First-principles data

With r2SCAN+rVV10, we obtain for Si5H4 in Imma (remark: or more) a heaviest principal electron mass of 50 mₑ and a hole effective mass in the heaviest direction of 50 mₑ. With r2SCAN meta-GGA, we obtain for SrPdP in P63/mmc a current spin polarisation (positive for majority spin) of 0.0 %, a minimum plasma frequency over all directions of 0.82 eV, a ħω_p (largest principal component) of 5.93 eV, a ρλ product of 16.1 10⁻¹⁶ Ω m², a ρλ figure of merit along the optimum axis of 10.9 10⁻¹⁶ Ω m² and a highest ρλ among the transport axes of 310.8 10⁻¹⁶ Ω m². Calculations on Ru3RhB6 in P-6m2 with r2SCAN meta-GGA yield a formation enthalpy of -0.32 eV/atom. Calculations on Ca3In2N4 in C2/m with r2SCAN meta-GGA yield an ion-clamped dielectric constant of 6.64, a wavenumber of the lowest optical phonon at the Γ point of 92 cm⁻¹, a highest optical phonon frequency for q → 0 including the nonanalytic term of 586 cm⁻¹ and an average frequency ω_avg of the polar lattice vibrations of 193 cm⁻¹. Calculations on ordered Ba0.5Sr0.5Ni2P2 in P4/mmm with r2SCAN meta-GGA yield a calculated bandgap energy of 0.00 eV. With r2SCAN+D4, averaged at 300 K, we obtain for Al3SiCN3 in Pmn2_1 a mean hole effective mass m_h* of 0.79 mₑ. With r2SCAN+rVV10, we obtain for RbBrCl4 in C2/m a magnetic moment per atom of 0.00 μ_B/atom. With r2SCAN meta-GGA, we obtain for KBaOs4P4 in Cmmm a magnetic moment per atom of 0.00 μ_B/atom. Calculations on GeBrCl in Pmn2_1 with optB88-vdW yield a volumetric mass density of 3.70 g/cm³. Calculations on ordered SnTe0.25Se0.75 in Pm with vdW-DF3-opt2 yield a formation enthalpy of -0.41 eV/atom. Calculations on CaMgSi2P4 in I-4 with DD-r2SCANH yield a minimum direct energy gap less the fundamental gap with the dielectric-dependent hybrid DD-r²SCANH of 0.07 eV. Calculations on BiAlF6 in R-3 with HSE06 hybrid DFT yield a calculated bandgap energy of 7.04 eV. Calculations on Ag2CuPSe4 in Pmn2_1 with r2SCAN meta-GGA yield a volume of 22.9 Å³ per atom. With PBEsol, for the best-conducting or the mean polarisation, we obtain for Li2Hg3 in P4/mbm (wavelength: 300, thickness: 10) a first plasmon energy E_p (best-conducting or mean polarisation) of 6.89 eV. Calculations on antiperovskite Nd3InC with r2SCAN meta-GGA yield a formation enthalpy of -0.47 eV/atom. With r2SCAN meta-GGA, we obtain for Au2InPb2Bi in P-4m2 a volumetric mass density of 11.41 g/cm³, a signed distance to the hull of all other phases (positive above) of 54 meV per atom, an atomisation energy per atom of 2.94 eV/atom and a N(E_F) of 0.41 per eV per atom.